1. monoclinic Co₂InSb in P2₁, +1.5% uniaxial strain along [001]: r2SCAN meta-GGA (remark: doubtful: the average over energy may be far from the value at the Fermi level itself, and can even change the other way) density of states within about 0.2 eV of the Fermi level 0.561 states/eV per atom
2. tetragonal VNbO₄ in I4̄m2, +1% biaxial strain in the (001) plane: DFT-LDA density of states within about 0.2 eV of the Fermi level 0.666 states/eV per atom, spin polarisation near the Fermi level 90.10 %, largest spin moment on one atom 1.304 μB
3. tetragonal Cs₂CuPBr₆ in P4/mmm: WC density of states within about 0.2 eV of the Fermi level 0.163 states/eV per atom
4. tetragonal ordered Ta₀.₅Nb₀.₅N in P4/mmm: DFT (PBEsol) density of states within about 0.2 eV of the Fermi level 0.395 states/eV per atom, mean Fermi velocity 8.761 10⁵ m/s